First-principles data

According to harmonic transition-state theory on r²SCAN+rVV10//rev-vdW-DF2, the bond scission of adsorbed RuHCl3 that gives RuCl3* and H* on ruthenium (0001) (remark: the same calculation in rev-vdW-DF2 missed its lab check on barriers) has a log10 kf(200 °C) in s⁻¹ of 8.5, a log10 kf(300 °C) in s⁻¹ of 9.5, a log10 kf(400 °C) in s⁻¹ of 10.2 and a 300 °C reverse rate constant per site at unit coverages, log10(k/s⁻¹) of 11.1.